DFT results

crystal; space group; functional; result
FeNi2; I4/mmm; PET-OMat-S (machine-learned potential); "shear modulus (Hill average) 83.44 GPa; Young's modulus (Hill average) 214.0 GPa; elastic constant C11 315.9 GPa; elastic constant C12 39.76 GPa; elastic constant C13 130.3 GPa; elastic constant C33 245.3 GPa"
Hf3TiS8; R-3m; DFT (PBEsol); "shear modulus (Hill average) 31.00 GPa; Young's modulus (Hill average) 76.10 GPa; highest zone-centre vibration of the computed cell 336.0 cm⁻¹; energy of mixing from TiS2 and HfS2 in the Fd-3m structure 9.657 meV/atom; Poisson's ratio (Hill average) 0.228; longitudinal speed of sound in a polycrystal 4.014 km/s"
HfSn2PtSe8; Cm; PET-OMAD-S+D3(BJ) (machine-learned potential); "shear modulus (Hill average) 21.86 GPa; Young's modulus (Hill average) 56.28 GPa; Poisson's ratio (Hill average) 0.287"
La3LuO4Bi4S8; I4mm; SevenNet-0+D3(BJ) (machine-learned potential); "shear modulus (Hill average) 24.11 GPa; Young's modulus (Hill average) 64.99 GPa; highest zone-centre vibration of the computed cell 553.7 cm⁻¹; energy of mixing from LuOBiS2 and LaOBiS2 in the P4/nmm structure 6.232 meV/atom; Poisson's ratio (Hill average) 0.348"
BeAg2I4; I-42m; SevenNet-0 (machine-learned potential); "shear modulus (Hill average) 4.72 GPa; Young's modulus (Hill average) 12.32 GPa; elastic constant C11 13.31 GPa; elastic constant C12 6.13 GPa; elastic constant C13 10.76 GPa; elastic constant C33 20.27 GPa"
HfZrTi6Pd8In4Sb4; C2; MACE-MPA-0+D3(BJ) (machine-learned potential); "shear modulus (Hill average) 37.84 GPa; Young's modulus (Hill average) 102.7 GPa; highest zone-centre vibration of the computed cell 235.3 cm⁻¹; energy of mixing from ZrTi3Pd4In2Sb2 and HfTi3Pd4In2Sb2 in the C2 structure -0.047 meV/atom; Poisson's ratio (Hill average) 0.356; longitudinal speed of sound in a polycrystal 4.512 km/s"
Hf3CSb; Cmcm; MACE-MPA-0 (machine-learned potential); "shear modulus (Hill average) 73.51 GPa; Young's modulus (Hill average) 190.9 GPa; Poisson's ratio (Hill average) 0.298; longitudinal speed of sound in a polycrystal 4.547 km/s; transverse speed of sound in a polycrystal 2.437 km/s; elastic Debye temperature 309.4 K"
CaTiIrGa; F-43m; PET-OMat-S+D3(BJ) (machine-learned potential); "shear modulus (Hill average) 48.15 GPa; Young's modulus (Hill average) 128.9 GPa; Poisson's ratio (Hill average) 0.338; longitudinal speed of sound in a polycrystal 4.682 km/s; transverse speed of sound in a polycrystal 2.316 km/s; elastic Debye temperature 306.0 K"